{"formula": "CsPdHBr6", "sg": "P-1", "xc": "r²SCAN+rVV10", "cesium 5p occupation number per atom": 6.0, "VBM-referenced center of mass of the occupied Cs 5p partial DOS [eV]": -6.86, "palladium 4d occupation number per atom": 8.5, "VBM-referenced center of mass of the occupied Pd 4d partial DOS [eV]": -3.61, "hydrogen 1s occupation number per atom": 0.6, "VBM-referenced center of mass of the occupied H 1s partial DOS [eV]": -5.96}
{"formula": "MgPt12B4", "sg": "Im-3", "xc": "r2SCAN", "NN Pt–B separation [Å]": 2.11, "NN Mg–Pt separation [Å]": 2.85}
{"formula": "CsLi2SbI6", "sg": "R-3", "xc": "HSE06", "calculated direct gap Eg^dir [eV]": 3.32, "calculated fundamental gap including spin–orbit effects [eV]": 2.91, "calculated direct band gap with SOC [eV]": 3.00}
{"formula": "Pa2SeBr8", "sg": "C2/m", "xc": "r²SCAN+rVV10", "me* [m0]": 12.00}